Within r2SCAN+rVV10, a shorted capacitor of polar (Pca21) ZrO2 (001) between Ti-ended TiN(111) electrodes (8 cation planes thick, rock-salt TiN strained to fit the film, abrupt single-domain model, polarization counted from cubic fluorite, with 1/2 O added and 1/2 H added for each outermost cation at its top interface, polarized away from the top interface, at the interface that the polarization points away from) (remark: not checked against measurements) is found to have a number of contacts from film Zr to electrode Ti, normalized by interface area of 22.5 per nm², a minimum d(Zr–Ti) across the interface (film Zr, electrode Ti) of 3.11 Å and an average Zr–Ti contact length (Zr in the film, Ti in the electrode) of 3.42 Å.
Within HISS, In on Hf's site next to interstitial H in monoclinic HfO2 [P21/c] (net spin 1 μB at charge -1 and 0 μB at charge -2, in a metastable form at charge -1) (remark: one charge is never the lowest (negative U); the pair isn't bound at some charges; such barriers missed their lab check, and real ones can be far lower) is found to have a classical electron capture barrier at charge -1 from the configuration coordinate diagram of 0.09 eV and an E<sub>b</sub> (Marcus), electron capture, q = -1 of 0.12 eV.
Within LAK on r2SCAN geometries, an O atom (bonded to 1 In, 1 Ga and 1 Zn; 2.98 Å from the defect) (the higher in coupling of 2 such) at an O vacancy (charge 0; the missing O was bonded to 3 In and 1 Zn; nearest metals Zn at 1.9 Å, In at 1.9 Å, In at 2.1 Å, In at 2.3 Å and Ga at 3.3 Å) in non-crystalline In–Ga–Zn oxide with [In]:[Ga]:[Zn] = 2:1:3 (remark: such values missed their lab check; a learned potential made the glass) is found to have a ¹⁷O C_Q of 4.65 MHz.
Within r2SCAN with semicore states, a Zn atom (bonded to 4 O at 1.94 to 2.04 Å) in a-In-Zn-O (cation ratio In:Zn = 1:2) (defect-free, quenched sample 3) (remark: such values missed their lab check; a learned potential made the glass) is found to have a ⁶⁷Zn quadrupolar coupling constant C_Q of 36.4 MHz.
the reaction cyclo[CCHCH2CHCHCHCHCH]* + O* → cyclo[CCCH2CHCHCHCHCH]* + OH* on Rh(100) was studied in r2SCAN+rVV10//rev-vdW-DF2 (remark: not checked against measurements), where its ΔE<sub>r</sub> (each adsorbed species calculated separately) equals -0.16 eV.
Within HSE06-D3(BJ)//r2SCAN+rVV10, the reaction O-Ti(NMe2)3* + H2O → O-Ti(NMe2)2(OH)* + HNMe2 (co-reactant's ligand exchange; following O-H* + Ti(NMe2)4 → O-Ti(NMe2)3* + HNMe2; the grafted Ti is bonded to two O and one OH of the surface) on hydroxylated monoclinic ZrO<sub>2</sub>(001) surface bearing 7.5 bridging OH per nm² (1.07 nm² cell) (remark: r2SCAN+rVV10 missed its lab check on barriers; a higher saddle may lie on the way; a lower path may exist; the barrier may be largely the molecule's release from another site) is found to have a forward barrier from the adsorbed state of 1.85 eV, a relative energy of the TS (separated reactants = 0) of 1.06 eV and a reverse barrier height measured from the adsorbed product state of 2.61 eV.
A substitutional ruthenium impurity at the zinc site in wurtzite zinc oxide (net spin 1 μB at charge +3 and 0 μB at charge +2) was studied in DD-r2SCAN (remark: such barriers missed their lab check, and real ones can be far lower), where its E<sub>b</sub> (Marcus), electron capture, q = +3 equals 1.06 eV, its classical thermal barrier for hole capture from the 1D configuration-coordinate model, starting charge state +2 equals 0.01 eV and its ΔE<sub>b</sub> for h⁺ capture (Marcus), initial charge state +2 equals 0.02 eV.
Within rev-vdW-DF2, the band of the bend of OH bonded to Ga and W (mixed with the W-F stretch of F bonded to W; the lower in wavenumber of 2 such; one mode per cell) at the reacting site before the step O-H* + O-WF5* → (O)2WF4* + HF (earlier: WF6 binds at O-H and loses F as HF) on InGaZnO<sub>4</sub> (amorphous, surface OH: 6.9 nm⁻²) (1.2 nm² cell) (remark: not checked against measurements; one small patch, and a learned potential made the glass) is found to have an integrated IR absorption intensity per cell, polarised along the surface normal of 57 km/mol.
Within r²SCAN, F on O's site in a stack of amorphous SiO<sub>2</sub> between TaN(001) electrodes with 4.0 more O per nm² (9.2 Å from the electrode's outer plane at interface 1, in the amorphous SiO2, at a site bonded to 2 Si, 8.0×10¹³ per cm²) (remark: one site in one model) is found to have a charge state adopted at the electrode's Fermi energy of 1 e, a number of electrons the electrode gains from the defect, from Bader analysis of 0.43, a Bader charge on F of -0.90 e and a F–Si bond length, the shortest bond of the F atom of 1.710 Å.
Within HSE06, O interstitial defect in the vicinity of the orthorhombic Hf<sub>0.5</sub>Zr<sub>0.5</sub>O<sub>2</sub>(100)/a-SiO<sub>2</sub> interface (0.4 Å into the orthorhombic Hf0.5Zr0.5O2 from interface 2, bonded to 1 Hf + 1 Si + 1 Zr at charge +2, bonded to 1 Hf + 1 Si + 1 Zr at charge -2) (remark: one site in one model; its rebonding leaves an atom further out short of a bond; the defect moves or rebonds away from this site; its depth differs with its charge; this method missed its lab check) is found to have a CTL (+2/+1) relative to the o-Hf<sub>0.5</sub>Zr<sub>0.5</sub>O<sub>2</sub> VBM of 1.20 eV, an E<sub>C</sub> − ε(+2/+1) for orthorhombic Hf<sub>0.5</sub>Zr<sub>0.5</sub>O<sub>2</sub> of 4.36 eV, a Fermi level above the amorphous SiO<sub>2</sub> VBM at which charge states +2 and +1 have equal formation energy of 1.65 eV and an E<sub>CBM</sub>(a-SiO<sub>2</sub>) − ε(+2/+1) of 5.82 eV.
Within PBEsol, O diffusion along the coincidence interface of Cu(111) with Al-terminated wurtzite AlN(0001) (matched at 13:9 surface cells, rotated by 13.9°, AlN strained by -2.2% and -2.2%) (remark: the same calculation in r2SCAN missed its lab check; an idealized interface) is found to have an interstitial O migration energy along [-101] of 0.69 eV and an interstitial O migration energy along [1-21] of 0.69 eV.
a single interstitial Au atom in a-Si<sub>3</sub>N<sub>4</sub> (Fermi level at mid-gap) was studied in DD-PBE0 on r2SCAN geometries (remark: not checked against measurements; a learned potential made the glass; no lower charge was tried; the guest binds to a flaw of the glass in some cells), where its equilibrium charge state equals 1 e.
Within r²SCAN, an O atom (bonded to 2 In and 1 Zn; 3.65 Å from the defect) at an O vacancy holding one H (charge -1; as H on metal; the missing O was bonded to 3 In and 1 Zn; nearest metals Zn at 1.7 Å, In at 1.9 Å, In at 2.0 Å, In at 2.4 Å and Ga at 3.7 Å) in non-crystalline In–Ga–Zn oxide with [In]:[Ga]:[Zn] = 2:1:1 (remark: such values missed their lab check; a learned potential made the glass; it may ionize in a larger cell; metals trap two of the electrons, and in HSE06 such forms are almost never as stable as charge +1) is found to have a ¹⁷O C_Q of 4.66 MHz and a quadrupole asymmetry parameter η of 0.29.
Within HSE06, a calcium–iron defect pair (Ca<sub>Ga</sub>–Fe<sub>Ga</sub>) in beta-gallium(III) oxide (charge +1, spin 3/2, on the Ga site with 6 O at a mean 2.00 Å and the Ga site with 6 O at a mean 2.00 Å, about C1 symmetry, nucleus: O with 1 Fe at 1.83 Å and 2 Ga at 1.90 to 2.02 Å, 1.83 Å from the atom with the most spin) (remark: the ground state is unsure) is found to have an isotropic ¹⁷O hyperfine constant A<sub>iso</sub> of -6.73 MHz, a ¹⁷O anisotropic hfi parameter (A∥ − a)/2 of 6.81 MHz, a ¹⁷O quadrupolar coupling constant C<sub>Q</sub> of -6.53 MHz, a η of 0.83, a site spin magnetisation (Voronoi-cell integration) of 0.029 electrons and an atomic s spin population ρ<sub>s</sub> (PAW sphere) of 0.002 electrons.
Within binary-encounter-Bethe (BEB) theory on G0W0 levels//ωB97X-D3(BJ), gaseous ZrCl3(OtBu) (name: (tert-butoxo)trichlorozirconium) (remark: not checked against measurements) is found to have an electron-impact ionisation rate coefficient for Maxwellian electrons at kT = 2 eV of 4.1e-16 m³/s, an electron-impact ionisation rate coefficient for Maxwellian electrons at kT = 3 eV of 4.3e-15 m³/s, an electron-impact ionisation rate coefficient for Maxwellian electrons at kT = 5 eV of 3.2e-14 m³/s and an electron-impact ionisation rate coefficient for Maxwellian electrons at kT = 10 eV of 1.8e-13 m³/s.
A magnesium–sulfur defect pair (Mg<sub>Si</sub>–S<sub>C</sub>) in 4H-silicon carbide (4H polytype, charge +1, C3v symmetry, local vibrational mode: the highest of 2, mostly of atoms other than the defect's Mg, 2-fold degenerate, in a phonon gap) was studied in r²SCAN, where its squared amplitude of the normalized mass-weighted eigenvector on a C atom 2.04 Å from the defect Mg equals 0.23, its squared amplitude of the normalized mass-weighted eigenvector on a C atom 2.57 Å from the defect Mg equals 0.17, its squared amplitude of the normalized mass-weighted eigenvector on a C atom 2.02 Å from the defect Mg equals 0.16, its squared amplitude of the normalized mass-weighted eigenvector on a C atom 2.07 Å from the defect Mg equals 0.09, its fractional contribution of the defect's magnesium atom to the kinetic energy of the mode equals 0.07 and its fractional contribution to the mode kinetic energy from a Si atom in the neighbourhood of the defect equals 0.05.
Within r²SCAN, crystalline Si<sub>3</sub>Ge (P-4m2) with 1.9×10²⁰ cm⁻³ of Sn impurities at 0.521% Si-site occupancy (ordered alloy, periodic array of neutral dopants, site beside 2 Si and 2 Ge, at the undoped r2SCAN lattice, site symmetry mm2) (remark: not checked against measurements; another form is close in energy, and other methods may prefer it) is found to have a lattice strain parallel to c on releasing the cell constraint of 0.076 %, a linear strain transverse to c on releasing the cell constraint of 0.075 %, a ratio of linear lattice strain to dopant concentration, ε/N of 4.00 Å^3 and a computed E<sub>g</sub>(strained) − E<sub>g</sub>(unstrained) for the dopant-induced lattice strain alone of 0.005 eV.
Within harmonic transition-state theory on rev-vdW-DF2, the reaction Ru(C6H6)(chd)* → Ru(cyclo[CCHCHCHCHCH])(chd)* + H* on Al-terminated RuAl(100) precovered with 4.3 C2H5 per nm² (1.61 nm² cell, chd: 1,3-cyclohexadiene) (remark: this method missed its lab check on clean surfaces' barriers; the barrier may be too high, as the path starts above the reactants' lowest state; the barrier may be too low, as DFT didn't follow the whole path; may be too fast, as any rise to the separated fragments isn't counted) is found to have a log10 of the forward rate coefficient in s⁻¹ at 200 °C of -3.6, a log10 of the forward rate coefficient in s⁻¹ at 300 °C of -1.0, a log10 of the forward rate coefficient in s⁻¹ at 400 °C of 0.9 and a log10 of the reactive sticking probability at 300 °C, assuming no blocking by the layer of -14.4.
Within r²SCAN, a Ga atom (bonded to 6 O; 2.62 Å from the defect) at interstitial H (charge +1; as a hydroxyl; nearest metals Ga at 2.4 Å, In at 2.6 Å, Ga at 2.6 Å, In at 2.9 Å and In at 2.9 Å) in non-crystalline In–Ga–Zn oxide with [In]:[Ga]:[Zn] = 3:1:1 (remark: such values missed their lab check; a learned potential made the glass; the sign means little, as η is near 1) is found to have a ⁷¹Ga quadrupole coupling C_Q (eQV_zz/h) of -16.3 MHz and a quadrupole asymmetry parameter η of 0.91.
Within harmonic transition-state theory on rev-vdW-DF2, MoOCl<sub>4</sub>* → MoCl<sub>4</sub>* + O* on I-precovered, Si-terminated tetragonal MoSi<sub>2</sub>(112) (5.6 I/nm²) (1.24 nm² cell) (remark: this method missed its lab check on clean surfaces' barriers; the surface itself rearranges; the layer rearranges into a higher form than its reference, and a lower one may exist; the barrier may be too high, as the path starts above the reactants' lowest state; the search may have missed a lower arrangement of the layer; may be too fast, as any rise to the separated fragments isn't counted) is found to have a log10 of the forward rate coefficient in s⁻¹ at 200 °C of -4.8, a log10 of the forward rate coefficient in s⁻¹ at 300 °C of -1.9 and a log10 of the forward rate coefficient in s⁻¹ at 400 °C of 0.2.
Within rev-vdW-DF2, the band of the free N-H stretch of weakly hydrogen-bonded NH2 bonded to Hf and Si (one mode per cell) at the reacting site after the step N-H* + HfCl4 → N-HfCl3* + HCl on α-cristobalite SiO2(101) with 4.9 NH2 per nm² (1.6 nm² cell) (remark: such values missed their lab check in r2SCAN+rVV10; one of several forms of this termination; the product may have lower forms) is found to have a ν̃_harm of 3410 1/cm.
Within r2SCAN on HSE06 geometries, a substitutional zinc impurity at the yttrium site in cubic yttria [Ia-3] (charge -2, spin 1/2, on the Y site with 6 O at a mean 2.28 Å, about C1 symmetry, nucleus: Y with 6 O at 2.25 to 2.36 Å, 3.15 Å from the atom with the most spin) (remark: this charge is never the stable one; the isotropic part lacks core polarization) is found to have a ⁸⁹Y isotropic hyperfine coupling constant of -15.0 MHz and a ⁸⁹Y uniaxial hyperfine constant (A∥ − a<sub>iso</sub>)/2 of -2.43 MHz.
β-Si<sub>3</sub>N<sub>4</sub>(10-10) (4.5 NH<sub>2</sub>/nm², 4.5 NH/nm²) after uptake of 1.5 HF/nm² (1.32 nm² cell) was studied in r2SCAN+rVV10, where its mean Bader charge per added hydrogen atom bonded to 1 N equals 0.39 e and its average H-N distance for added H with 1 bonded N neighbors equals 1.019 Å.
Within DD-RSH-CAM, a substitutional palladium impurity at the scandium site in cubic scandia (on the 8a site with 6 O neighbours at a mean 2.12 Å) is found to have a d<sub>NN</sub>(Pd–O) at q = +1 of 2.00 Å, an off-center distance of the Pd dopant, charge state +1 of 0.00 Å, a d<sub>NN</sub>(Pd–O) at q = 0 of 2.04 Å, an off-center distance of the Pd dopant, charge state 0 of 0.00 Å, a d<sub>NN</sub>(Pd–O) at q = -1 of 2.24 Å and an off-center distance of the Pd dopant, charge state -1 of 0.00 Å.